DFT results

crystal  case  functional  remark  result
an O vacancy with added NH near the interface of amorphous HfO2 on amorphous InGaZn4O7  0.2 Å into the amorphous HfO2 from interface 1  r²SCAN  one site in one model; one charge is only metastable; the glass itself may hold the carrier; the passivant doesn't stay bonded at the defect; includes a wider rearrangement of the stack; the same calculation in HSE06 missed its lab check  defect level (+4/+3) above EV of a-InGaZn4O7 0.13 eV; defect level (+3/+2) above EV of a-InGaZn4O7 1.44 eV; defect level (+2/+1) above EV of a-InGaZn4O7 1.82 eV
vacant O site near the boundary between non-crystalline Al2O3 and non-crystalline InGaZn4O7  layer: amorphous InGaZn4O7, distance from interface 1: 1.0 Å, bonded atoms: 1 Al + 2 Ga + 1 Zn  r²SCAN  one site in one model; a metastable level in HSE06; the glass itself may hold the carrier; not converged with the cell's size; the same calculation in HSE06 missed its lab check  defect level (+1/0) above EV of a-InGaZn4O7 1.12 eV